Simulation summary

Compound; System; Theory; Remark; Result
reduced-density amorphous InGaZnO4 (ρ = 4.75 g cm⁻³); "O atom (neighbours Ga at 1.83 Å (which has 4 O), Zn at 1.90 Å (3 O), In at 2.10 Å (5 O); 2.88 Å from the defect) at an O vacancy (charge +2; the missing O was bonded to 2 Ga and 1 Zn; nearest metals Ga at 2.5 Å, Ga at 2.9 Å, Zn at 3.0 Å, Ga at 3.6 Å and In at 3.8 Å), convolved with a 1 eV broadening function, energies calibrated on the observed peak of ZnO"; LAK with a full core hole on r²SCAN geometries; "such values missed their lab check; a learned potential made the glass"; "O K-edge XANES onset energy at σ = 0.25 Mb 532.22 eV; O K-edge absorption centroid position in the 528–548 eV window 538.39 eV; X-ray absorption peak energy Ep (O K edge, 1st of 4 peaks) 534.2 eV; O K-edge NEXAFS peak energy (2nd peak out of 4) 539.1 eV; hν at O K-edge XAS peak 3 of 4 543.6 eV; E_peak (O K-edge XAS, peak 4 of 4) 546.7 eV"
amorphous In-Ga-Zn oxide (In:Ga:Zn = 2:1:3); O atom (neighbours Ga at 1.82 Å (which has 5 O), In at 2.09 Å (5 O), In at 2.17 Å (5 O)), defect-free, quenched sample 2, 1 eV broadening, energy scale calibrated to ZnO's measured peak; r²SCAN with half a core hole; "such values missed their lab check; a learned potential made the glass"; "O K-edge XANES onset energy at σ = 0.25 Mb 531.53 eV; O K-edge absorption centroid position in the 528–548 eV window 539.09 eV; X-ray absorption peak energy Ep (O K edge, 1st of 3 peaks) 534.5 eV; O K-edge NEXAFS peak energy (2nd peak out of 3) 538.7 eV; hν at O K-edge XAS peak 3 of 3 541.5 eV"
amorphous Ga-Zn-O with Ga:Zn = 1:5; O atom (neighbours Zn at 1.95 Å (which has 4 O), Zn at 2.02 Å (4 O), Zn at 2.02 Å (4 O), Zn at 2.07 Å (4 O)), quenched structure 1, no defects, broadening of 1 eV, energy axis shifted so the ZnO peak matches experiment; r²SCAN with a full core hole; "such values missed their lab check; a learned potential made the glass"; "O K-edge XANES onset energy at σ = 0.25 Mb 532.10 eV; O K-edge absorption centroid position in the 528–548 eV window 538.47 eV; X-ray absorption peak energy Ep (O K edge, 1st of 3 peaks) 534.1 eV; O K-edge NEXAFS peak energy (2nd peak out of 3) 537.4 eV; hν at O K-edge XAS peak 3 of 3 544.0 eV"
amorphous In-Ga oxide (In:Ga = 1:2); "O atom (of a hydroxyl; neighbours Ga at 1.92 Å (which has 5 O), In at 2.10 Å (5 O); H at 0.971 Å; 0.97 Å from the defect) at interstitial H (charge +1; as a hydroxyl; nearest metals Ga at 2.4 Å, In at 2.6 Å, Ga at 3.1 Å, Ga at 3.2 Å and In at 3.2 Å), 1 eV broadening, energy scale calibrated to ZnO's measured peak"; r²SCAN with half a core hole; "such values missed their lab check; a learned potential made the glass; includes a lasting rearrangement of the glass"; "O K-edge XANES onset energy at σ = 0.25 Mb 533.33 eV; O K-edge absorption centroid position in the 528–548 eV window 540.03 eV; X-ray absorption peak energy Ep (O K edge, 1st of 2 peaks) 538.5 eV; O K-edge NEXAFS peak energy (2nd peak out of 2) 545.5 eV"
amorphous InGaZnO_x (In/Ga/Zn molar ratio 1/4/1); mean spectrum of 8 random O atoms, quenched structure 2, no defects, broadening of 1 eV, energy axis shifted so the ZnO peak matches experiment; r²SCAN with half a core hole; "such values missed their lab check; a learned potential made the glass"; "O K-edge XANES onset energy at σ = 0.25 Mb 532.62 eV; O K-edge absorption centroid position in the 528–548 eV window 539.30 eV; X-ray absorption peak energy Ep (O K edge, 1st of 2 peaks) 535.4 eV; O K-edge NEXAFS peak energy (2nd peak out of 2) 539.8 eV"
amorphous In-Ga-Zn oxide (In:Ga:Zn = 3:2:1); O atom (neighbours Zn at 2.01 Å (which has 5 O), In at 2.11 Å (5 O), In at 2.17 Å (6 O), In at 2.26 Å (6 O)), defect-free, quenched sample 6, 1 eV broadening, energy scale calibrated to ZnO's measured peak; LAK with a full core hole on r²SCAN geometries; "such values missed their lab check; a learned potential made the glass"; "O K-edge XANES onset energy at σ = 0.25 Mb 531.46 eV; O K-edge absorption centroid position in the 528–548 eV window 538.57 eV; X-ray absorption peak energy Ep (O K edge, 1st of 4 peaks) 533.1 eV; O K-edge NEXAFS peak energy (2nd peak out of 4) 535.1 eV; hν at O K-edge XAS peak 3 of 4 537.9 eV; E_peak (O K-edge XAS, peak 4 of 4) 544.4 eV"
amorphous InGaZnO_x (In/Ga/Zn molar ratio 1/1/2); "O atom (neighbours Zn at 1.83 Å (which has 3 O), Ga at 1.86 Å (4 O), Ga at 1.91 Å (4 O); 3.4 Å from the defect) at an O vacancy (charge +2; the missing O was bonded to 2 In and 2 Zn; nearest metals Zn at 1.8 Å, In at 2.3 Å, In at 2.3 Å, Zn at 2.8 Å and Ga at 3.3 Å), convolved with a 1 eV broadening function, energies calibrated on the observed peak of ZnO"; LAK with a full core hole on r²SCAN geometries; "such values missed their lab check; a learned potential made the glass"; "O K-edge XANES onset energy at σ = 0.25 Mb 532.26 eV; O K-edge absorption centroid position in the 528–548 eV window 538.97 eV; X-ray absorption peak energy Ep (O K edge, 1st of 2 peaks) 537.0 eV; O K-edge NEXAFS peak energy (2nd peak out of 2) 538.9 eV"
amorphous In-Zn oxide (In:Zn = 1:2); "O atom (of a hydroxyl; neighbours Zn at 2.05 Å (which has 4 O), Zn at 2.10 Å (5 O), In at 2.30 Å (6 O); H at 0.969 Å; 0.97 Å from the defect) at interstitial H (charge +1; as a hydroxyl; nearest metals Zn at 2.4 Å, Zn at 2.5 Å, Zn at 2.6 Å, Zn at 2.7 Å and In at 2.7 Å), 1 eV broadening, energy scale calibrated to ZnO's measured peak"; r²SCAN with a full core hole; "such values missed their lab check; a learned potential made the glass"; "O K-edge XANES onset energy at σ = 0.25 Mb 533.13 eV; O K-edge absorption centroid position in the 528–548 eV window 539.34 eV; X-ray absorption peak energy Ep (O K edge, 1st of 3 peaks) 534.9 eV; O K-edge NEXAFS peak energy (2nd peak out of 3) 539.3 eV; hν at O K-edge XAS peak 3 of 3 543.9 eV"